Calculated properties

At the PBEsol+DMFT level, Ca3PdGa3Ge2 (P-62m) ((0001) plane strained biaxially by +1%) shows a max. long-lived d moment (PM state) of 0.010 μB, a largest instantaneous d-shell magnetic moment of 0.690 μB and a mass enhancement m*/m of 1.002.
At the PBEsol+DMFT level, VSeS (R-3m) (lattice fixed to that of TaSeS) shows a max. long-lived d moment (PM state) of 0.697 μB, a largest instantaneous d-shell magnetic moment of 1.933 μB and a mass enhancement m*/m of 1.632.
At the PBEsol+DMFT level, La3Ni2S6 (I4/mmm) ((001) plane strained biaxially by -2.4%) shows a max. long-lived d moment (PM state) of 0.330 μB, a largest instantaneous d-shell magnetic moment of 1.023 μB and a mass enhancement m*/m of 1.563.
At the PBEsol+DMFT level, MnNi5 (P-62m) (-2.25% (0001) biaxial strain, out-of-plane dimension fixed) shows a max. long-lived d moment (PM state) of 3.188 μB and a largest instantaneous d-shell magnetic moment of 3.431 μB.
According to PBEsol+DMFT, BaMn2NP (Cmcm) (P = 10 GPa) (remark: not the ground state) has a max. long-lived d moment (PM state) of 1.479 μB, a largest instantaneous d-shell magnetic moment of 2.454 μB and a mass enhancement m*/m of 3.128.
At the PBEsol+DMFT level, Y2Mo2O7 (Fd-3m) (+2% biaxial strain in the (001) plane, other dimensions held) shows a max. long-lived d moment (PM state) of 1.720 μB, a largest instantaneous d-shell magnetic moment of 2.168 μB and a mass enhancement m*/m of 4.651.
According to PBEsol+DMFT, ReCo3 (P63/mmc) has a max. long-lived d moment (PM state) of 0.245 μB, a largest instantaneous d-shell magnetic moment of 1.475 μB and a mass enhancement m*/m of 1.480.
At the PBEsol+DMFT level, FeAl (Pm-3m) (+4.5% shear strain between [001] and [110]) shows a max. long-lived d moment (PM state) of 0.589 μB, a largest instantaneous d-shell magnetic moment of 1.728 μB and a mass enhancement m*/m of 1.730.
According to PBEsol+DMFT, TaIrCoZn (F-43m) has a max. long-lived d moment (PM state) of 0.627 μB, a largest instantaneous d-shell magnetic moment of 1.496 μB and a mass enhancement m*/m of 1.925.
According to PBEsol+DMFT, MnAgGa2 (P4/mmm) has a max. long-lived d moment (PM state) of 2.411 μB and a largest instantaneous d-shell magnetic moment of 2.879 μB.
At the PBEsol+DMFT level, Zr4TiTaN6 (Amm2) ((100) plane strained biaxially by +2%) shows a max. long-lived d moment (PM state) of 0.070 μB, a largest instantaneous d-shell magnetic moment of 1.426 μB and a mass enhancement m*/m of 1.039.
At the PBEsol+DMFT level, Sr3Ru2O7 (I4/mmm) (+1% biaxial strain in the (110) plane) shows a max. long-lived d moment (PM state) of 1.195 μB, a largest instantaneous d-shell magnetic moment of 1.838 μB and a mass enhancement m*/m of 2.585.
According to PBEsol+DMFT, RuPt6Ni (P4/mmm) (on the lattice of RuIr6Ni) has a max. long-lived d moment (PM state) of 0.407 μB, a largest instantaneous d-shell magnetic moment of 1.628 μB and a mass enhancement m*/m of 1.313.
At the PBEsol+DMFT level, VNi (Pm-3m) shows a max. long-lived d moment (PM state) of 0.980 μB, a largest instantaneous d-shell magnetic moment of 2.158 μB and a mass enhancement m*/m of 1.913.
According to PBEsol+DMFT, Fe4Ir (I4/m) (+2.4% (100) biaxial strain, out-of-plane dimension fixed) has a max. long-lived d moment (PM state) of 2.161 μB and a largest instantaneous d-shell magnetic moment of 2.552 μB.
At the PBEsol+DMFT level, SrPd2O6 (P-31m) shows a max. long-lived d moment (PM state) of 0.137 μB, a largest instantaneous d-shell magnetic moment of 1.246 μB and a mass enhancement m*/m of 1.071.
At the PBEsol+DMFT level, Sr2RhZn (R3m) shows a max. long-lived d moment (PM state) of 0.037 μB, a largest instantaneous d-shell magnetic moment of 0.901 μB and a mass enhancement m*/m of 1.026.
At the PBEsol+DMFT level, FeCo2 (Cmmm) (remark: not the ground state) shows a max. long-lived d moment (PM state) of 1.138 μB, a largest instantaneous d-shell magnetic moment of 2.118 μB and a mass enhancement m*/m of 2.131.
At the PBEsol+DMFT level, Ta6CoC3S6 (C2/m) shows a max. long-lived d moment (PM state) of 1.165 μB and a largest instantaneous d-shell magnetic moment of 1.641 μB.
At the PBEsol+DMFT level, VSe (P63/mmc) ((10-10) plane strained biaxially by +2.4%) (remark: not the ground state) shows a max. long-lived d moment (PM state) of 2.972 μB and a largest instantaneous d-shell magnetic moment of 3.114 μB.
According to PBEsol+DMFT, MgNi2Cl6 (C2/m) has a max. long-lived d moment (PM state) of 1.874 μB and a largest instantaneous d-shell magnetic moment of 1.907 μB.
At the PBEsol+DMFT level, CsVCl3 (P63/mmc) shows a max. long-lived d moment (PM state) of 2.914 μB and a largest instantaneous d-shell magnetic moment of 3.005 μB.
At the PBEsol+DMFT level, Ta6PdPt (Pm-3) (uniaxial [111] strain of -1.6%) shows a max. long-lived d moment (PM state) of 0.029 μB, a largest instantaneous d-shell magnetic moment of 0.889 μB and a mass enhancement m*/m of 1.004.
According to PBEsol+DMFT, TaW5Mo4 (P4/mmm) ((001) plane strained biaxially by +3%) has a max. long-lived d moment (PM state) of 0.046 μB, a largest instantaneous d-shell magnetic moment of 1.726 μB and a mass enhancement m*/m of 1.036.
At the PBEsol+DMFT level, Mn3Sn2 (Pnma) (-0.75% biaxial strain in the (001) plane) shows a max. long-lived d moment (PM state) of 2.668 μB and a largest instantaneous d-shell magnetic moment of 3.056 μB.
At the PBEsol+DMFT level, MnIrBi3 (Cmmm) shows a max. long-lived d moment (PM state) of 3.973 μB and a largest instantaneous d-shell magnetic moment of 4.053 μB.
At the PBEsol+DMFT level, Co5CuAl4 (P4/mmm) shows a max. long-lived d moment (PM state) of 0.377 μB, a largest instantaneous d-shell magnetic moment of 1.426 μB and a mass enhancement m*/m of 1.608.
According to PBEsol+DMFT, NbZrV2Se8 (P2/m) (P = 1 GPa) has a max. long-lived d moment (PM state) of 0.975 μB, a largest instantaneous d-shell magnetic moment of 2.030 μB and a mass enhancement m*/m of 1.756.
At the PBEsol+DMFT level, SrCaFeH6 (F-43m) shows a max. long-lived d moment (PM state) of 0.040 μB and a largest instantaneous d-shell magnetic moment of 1.272 μB.
At the PBEsol+DMFT level, MnPd5Si (P4/mmm) shows a max. long-lived d moment (PM state) of 4.120 μB and a largest instantaneous d-shell magnetic moment of 4.200 μB.
According to PBEsol+DMFT, Nb2GeSTe (P3m1) has a max. long-lived d moment (PM state) of 0.120 μB, a largest instantaneous d-shell magnetic moment of 1.738 μB and a mass enhancement m*/m of 1.114.
According to PBEsol+DMFT, SnV2S5Te (P3m1) (+1.5% biaxial strain in the (0001) plane) has a max. long-lived d moment (PM state) of 0.707 μB, a largest instantaneous d-shell magnetic moment of 1.918 μB and a mass enhancement m*/m of 1.598.